Calculated properties

Compound	Space group	System	Theory	Remark	Result	measured
SrCoRuO5	C2/c	-	r2SCAN meta-GGA	-	density 5.30 g/cc; energy relative to the most stable decomposition products 41 meV atom⁻¹; atomization energy per atom 5.12 eV/atom	-
ordered Sb2Te1.5Se1.5	#8	-	r2SCAN+rVV10	-	formation energy per atom -0.21 eV/atom	-
Na2Al2Si3O10	Fdd2	-	r2SCAN meta-GGA	-	self-trapped hole (STH) binding energy 0.969 eV; depth of the in-gap state of the self-trapped hole 2.57 eV	-
Th3NbC4	#221	-	r2SCAN+rVV10	-	density 10.21 g/cc; energy relative to the most stable decomposition products 262 meV atom⁻¹; atomization energy per atom 7.31 eV/atom; electronic density of states at the Fermi level N(E_F) 0.46 per eV per atom	-
Ag2CuAsS4	I-4	-	HSE06 hybrid DFT	-	computed minimum vertical gap between the valence and conduction bands 1.34 eV; computed band-gap energy (incl. SOC) 1.33 eV	-
Tb6AuTe5	#12	-	r2SCAN meta-GGA	-	V/N 29.3 Å³/atom	-
calcite-type VBO3(10-14) surface	-	-	r2SCAN+U	-	specific surface energy 1.04 J/m²	-
A15 Ta3Au	Pm-3n	(210) surface	r2SCAN+rVV10	-	specific surface energy 2.92 J/m²	-
K3Cu3As2(0001) surface	#166	-	r2SCAN meta-GGA	-	IP 2.25 eV	-
KTaO3	#62	-	r2SCAN meta-GGA	-	shear modulus μ 52 GPa; elastic modulus (E) 127 GPa	KTaO3 (Pm-3m): shear modulus 124 GPa, Young's modulus 316 GPa
SrGaSn(10-14) surface	#194	-	r2SCAN meta-GGA	on (10−14), with the saddle 0.40 eV below the gas	dissociative adsorption barrier of gas-phase H2O (r2SCAN) 0.00 eV	-
Y2CuGe	#38	-	r2SCAN+rVV10	-	shear modulus μ 51 GPa; elastic modulus (E) 126 GPa	-
ordered CuGa0.5Al0.5SeS	#5	-	r2SCAN meta-GGA	-	r2SCAN-calculated ε_inf 7.33	-
Ca9Sn3O2	#123	-	r2SCAN+rVV10	-	density 3.62 g/cc; energy relative to the most stable decomposition products 19 meV atom⁻¹; atomization energy per atom 4.04 eV/atom	-
Ti2Ta3B6	#65	-	r2SCAN meta-GGA	-	density 10.27 g/cc; energy relative to the most stable decomposition products 26 meV atom⁻¹; atomization energy per atom 7.34 eV/atom; electronic density of states at the Fermi level N(E_F) 0.18 per eV per atom	-
alacranite (As8S9)	-	Si dopant on an As site (Si_As)	r2SCAN+rVV10, against HSE06's band edges	-	donor ionization energy ΔE_D from the conduction band edge 1.85 eV; acceptor level above the VBM 1.41 eV; energy separation between the deepest defect level and the nearest band edge 0.98 eV	-